First-principles data

gas-phase reaction MoCl5(NHMe) → MoCl5 + NHMe by a collision-limit estimate on r2SCAN-D4//PBE0-D3(BJ) (remark: not checked against measurements) → log10 of the upper-bound first-order rate constant (s⁻¹) in the high-pressure limit at 200 °C 1.5, log10 of the upper-bound first-order rate constant (s⁻¹) in the high-pressure limit at 300 °C 4.5, log10 of the upper-bound first-order rate constant (s⁻¹) in the high-pressure limit at 400 °C 6.6
gas-phase reaction Zr(iPr)4 → ZrH(iPr)3 + propene by PBE0-D3(BJ)//ωB97M-V (remark: not checked against measurements; the saddle lies below the separated products) → one-step enthalpic barrier at 298 K 105.6 kJ/mol
Pbcn-phase HfO2, film constrained in plane to the (111) net of the polar phase, biaxially strained by +3%, in its own energetically favored orientation by LDA (remark: not checked against measurements) → shortest pseudocubic lattice parameter 4.968 Å, intermediate pseudocubic lattice parameter 5.151 Å, longest pseudocubic lattice constant 5.515 Å
otherwise Cl-covered Si(001)-2×1, reaction BH3(g) → BH2* + H* (dissociative adsorption) at the two atoms of one dimer (bare Si and bare Si), 2.36 nm² cell by HSE06-D3(BJ)//r2SCAN+rVV10 with a ωB97M-V cluster correction (remark: not checked against measurements) → overall reaction energy, from the separated reactants to the product -2.23 eV
Al3Sc (space group Pm-3m), Mg on Sc's site at the coherent twin boundary on (111), a mirror twin by r2SCAN (VASP) → V_rel (far from the fault) 1.7 Å^3
gas-phase reaction SbH2(NH2) → SbH2 + NH2 by ωB97M-V//PBE0-D3(BJ) (remark: not checked against measurements) → bond strength as the dissociation enthalpy at T = 298 K 253.4 kJ/mol, Gibbs free energy change of the reaction at 298 K and 1 bar 210 kJ/mol, Gibbs free energy change of the reaction at 500 K and 1 bar 181 kJ/mol, Gibbs free energy change of the reaction at 700 K and 1 bar 152 kJ/mol
oxygen vacancy in 1:3:2 amorphous In-Ga-Zn oxide (In:Ga:Zn cation ratio), averaged over sites by DD-PBE0 (remark: a learned potential made the glass; not checked against measurements) → E_CBM - E(+2/0) 0.76 eV, (+2/0) charge transition level below the conduction band minimum, after any downhill hop in each charge state 0.61 eV, ε(+2/0) below the CBM, with both charge states at the same site 0.86 eV
gaseous B(OEt), name: ethoxoboron by binary-encounter-Bethe (BEB) theory on Hartree-Fock orbitals with an ωB97M-V threshold (remark: not checked against measurements) → peak value of the total electron ionisation cross-section Q_ion 8.27 Å², electron energy at the ionization cross section maximum 78 eV